DFT results

Task: estimate the GFN1-xTB (tight binding) result for Ga$_{4}$CO$_{4}$ (space group I$\bar{4}$, No. 82) (+1% uniaxial strain along [110]).
Answer: strain energy E$_{s}$ 0.473 meV per atom and applied uniaxial stress (σ > 0 for tension) 1.072 GPa

Task: estimate the LDA result for AlB3N4 (space group P-4m2) (+3.6% biaxial strain in the (001) plane, other dimensions held).
Answer: strain energy E$_{s}$ 41.16 meV per atom and mean in-plane normal stress in the tension-positive convention 25.03 GPa

Q: What does SCAN+rVV10 give for ZnIn2TiO6 (space group R3) (-3% uniaxial strain along [0001])?
A: The strain energy E$_{s}$ is 5.963 meV per atom and the applied uniaxial stress (σ > 0 for tension) is -5.105 GPa.

Task: estimate the GFN1-xTB (tight binding) result for AgCu2I4 (space group P-42m) (-2.4% biaxial strain in the (001) plane).
Answer: strain energy E$_{s}$ 3.394 meV per atom and mean in-plane normal stress in the tension-positive convention -0.726 GPa